Within HISS, interstitial O near the interface of amorphous HfO2 on amorphous In2O3 (1.1 Å into the amorphous In2O3 from interface 2, bonded to 2 In + 1 O at charge +2, bonded to 1 Hf + 3 In at charge -2, Fermi level at the VBM of amorphous In2O3, against O2 molecules) (remark: one site in one model; its depth differs with its charge; not checked against measurements) is found to have a formation energy (charge +1) of -0.54 eV.